Formula	Symmetry	System	Theory	Remark	Surface energy [J m-2]
Pt<sub>5</sub>NiGe<sub>3</sub> (010)	Amm2	11.5 Å thick layer	r²SCAN	-	1.31
HfCuZn (10-10)	P-62m	17.5 Å thick layer	PET-OMAD-S (machine-learned potential)	-	2.19
CsCo2S2	I4/mmm	(101) surface, 3.6 Å film	r²SCAN	-	0.58
TiHf<sub>2</sub>NbC<sub>4</sub> (11-20)	R3m	4.8 Å thick layer	GGA-PBEsol	-	3.83
Sn2Te5	C2/m	(100) surface, 17.5 Å film	SCAN	doubtful: it includes the strain energy of another functional's geometry	0.10
YCuZn (10-10)	P-62m	18.3 Å thick layer	HSE06	doubtful: it includes the strain energy of another functional's geometry	1.52
CaRuGa<sub>2</sub> (100)	Pnma	7.3 Å thick layer	GGA-PBEsol	-	1.38
AuCu3-type YbIn<sub>3</sub> (111)	-	5.3 Å thick layer	r2SCAN+SOC	-	0.71
L10 FeNi	P4/mmm	(110) surface, 7.0 Å film	GGA-PBEsol	-	2.76
scandium(III) selenide (001)	Fddd	22.8 Å thick layer	GGA-PBEsol	-	0.50
InSnBi (11-20)	P3m1	5.1 Å thick layer	r2SCAN+SOC	doubtful: it includes the strain energy of another functional's geometry	0.24
MgAg<sub>2</sub>TiS<sub>4</sub> (100)	I-4	5.6 Å thick layer	HSE06	-	0.34
Y<sub>2</sub>InP (11-20)	R-3m	7.7 Å thick layer	r2SCAN+SOC	-	1.19
PtTe5	P2/m	(100) surface, 15.3 Å film	vdW-DF3-opt2	doubtful: it includes the strain energy of another functional's geometry	0.41
Nb<sub>4</sub>Pt (100)	C2/m	13.2 Å thick layer	GGA-PBEsol	-	3.31
CoNiGe (110)	Pmc2<sub>1</sub>	10.0 Å thick layer	LDA	doubtful: it includes the strain energy of another functional's geometry	2.64
BaMgPtGe2	I-4m2	(100) surface, 6.6 Å film	SevenNet-0 (machine-learned potential)	-	0.56
CaAg<sub>2</sub>TeSe<sub>4</sub> (110)	Imma	14.1 Å thick layer	PET-OMAD-S (machine-learned potential)	-	0.29
Mg<sub>3</sub>Ge<sub>2</sub> (101)	P4<sub>3</sub>2<sub>1</sub>2	9.9 Å thick layer	HSE06	doubtful: it includes the strain energy of another functional's geometry	0.66
TiCu2Ga	Fm-3m	(110) surface, 4.2 Å film	r²SCAN	-	1.70
Fe2Pt3	Fdd2	(100) surface, 4.6 Å film	GGA-PBEsol	-	1.81
FePd<sub>2</sub>Cu (100)	I4/mmm	5.8 Å thick layer	r²SCAN	-	1.89
Ti<sub>5</sub>Cr (100)	Cmmm	4.5 Å thick layer	MACE-MPA-0 (machine-learned potential)	-	1.52
Ti<sub>3</sub>TaC<sub>2</sub>N<sub>2</sub> (11-20)	R-3m	6.1 Å thick layer	GGA-PBEsol	-	3.40
CrIr<sub>2</sub>Zn (110)	P4/mmm	5.8 Å thick layer	MS-B86bl	doubtful: it includes the strain energy of another functional's geometry	2.84
Nb<sub>6</sub>VPd (100)	I4/mmm	11.4 Å thick layer	GGA-PBEsol	-	2.36
delafossite silver indium oxide (10-10)	-	5.7 Å thick layer	MACE-MPA-0 (machine-learned potential)	-	0.95
Mg<sub>5</sub>VRh<sub>6</sub> (010)	Cmmm	6.5 Å thick layer	r2SCAN+rVV10	doubtful: it includes the strain energy of another functional's geometry	1.80
BaCdS<sub>2</sub> (001)	Pnma	20.7 Å thick layer	LDA	-	0.70
BaAg<sub>2</sub>In<sub>2</sub> (100)	P4/nmm	4.8 Å thick layer	PET-OMAD-S (machine-learned potential)	doubtful: the cells may differ in a second way, such as a distortion that only some of them made, so their differences needn't come from the stated change	0.65
SrCuGe (110)	I4<sub>1</sub>md	7.6 Å thick layer	GGA-PBEsol	-	0.91
Ra2PdO3	Immm	(001) surface, 20.2 Å film	r2SCAN+SOC	doubtful: it includes the strain energy of another functional's geometry	0.42